Calculated properties

Crystal  Space group  System  Theory  Remark  Average electron effective mass [m_0]  experiment
ZnTe  -  -  LDA  -  0.09  electron mass = 0.122 m_e (cubic)
cubic K₃SbTe₄  I4̄3m, cubic  -  GGA-PBEsol  doubtful: the gap is so narrow that the bands may be inverted  0.38  -
alpha-Cs3Sb2Cl9  P321  -2.25% biaxial strain in the (11-20) plane, other dimensions held  GGA-PBE  -  0.98  -
trigonal ordered Mg₀.₂₅Zn₀.₇₅S₀.₇₅Te₀.₂₅  P3m1, trigonal  -  GGA-PBEsol  -  0.15  -
Rb2SnF6  P-3  +1.8% shear strain between [0001] and [1-100]  GGA-PBE  -  0.71  -
monoclinic YMg₂PO₆  Cc, monoclinic  on the lattice of Mg2YVO6  r2SCAN+rVV10  -  0.45  -
ordered MoS₁.₅Se₀.₅  -  2D slab, +2% biaxial strain in its plane  SCAN  -  0.40  -
trigonal ordered Mg₀.₅Zn₀.₅S₀.₅Se₀.₅  P3m1, trigonal  on the lattice of CdZnSSe  r²SCAN  -  0.20  -
orthorhombic TiSnPb₂O₆  Pmm2, orthorhombic  -  GGA-PBEsol  -  0.60  -
cubic NaK₂AsCl₆  Fm3̄m, cubic  at 2 GPa  r2SCAN+D3(BJ)  -  0.53  -
rhombohedral ZnGeTi₂O₆  R3, rhombohedral  -2% biaxial strain in the (0001) plane  GGA-PBE  -  1.60  -
trigonal Ti₃Sr₂BaO₉  P3̄m1, trigonal  +1% biaxial strain in the (0001) plane, other dimensions held  GGA-PBEsol  doubtful: the result may have an error that comes from the set-up or the analysis  0.56  -